DFT results

| Crystal | Symmetry | System | Method | Remark | Result | observed |
|---|---|---|---|---|---|---|
| GeSi$_5$ | Imm2 | under an applied pressure of 8 GPa | GFN1-xTB (tight binding) | - | theoretical direct band gap 0.660 eV | - |
| MnS | P6$_3$/mmc | under an applied pressure of 2.5 GPa | DFT (r2SCAN) | - | largest local magnetic moment (spin contribution) 3.658 μ_B | MnS (α, Fm-3m) at ambient pressure: ordered moment = 5 μB (for Mn, 4.2 K) |
| CrTaNbC$_3$ | P3m1 | - | DFT (PBE) | - | density of states within about 0.2 eV of the Fermi energy 0.430 states/eV per atom; spin polarization near E$_F$ 23.40 %; largest local magnetic moment (spin contribution) 1.610 μ_B | - |
| ordered In$_{0.5}$Ga$_{0.5}$Se | I222 | biaxially strained by +1.2% in the (001) plane | DFT (r2SCAN) | - | V/N 26.5 Å^3/atom | - |
| beta-quartz SiO$_2$ | - | biaxially strained by -3% in the (10-10) plane | DFT (PBEsol) | doubtful | directionally averaged hole effective mass (harmonic mean) 2.590 m0 | - |
| HgIn | R-3m | - | LDA+SOC | - | density of states within about 0.2 eV of the Fermi energy 0.428 states/eV per atom; ⟨v$_F$⟩ 12.14 10⁵ m/s | - |
| SnZrGe$_2$Se$_8$ | Pmm2 | under an applied pressure of 2 GPa | r2SCAN+rVV10 | - | theoretical band-gap energy 0.00 eV | - |
| ordered Sn$_{0.25}$Si$_{0.75}$C | P-43m | +1% [111] uniaxial strain, lateral dimensions fixed | PET-MAD-S 1.6 (machine-learned potential) | - | E$_{strained}$ − E$_{unstrained}$ 1.651 meV per atom; σ (uniaxial, tension positive) 4.519 GPa | - |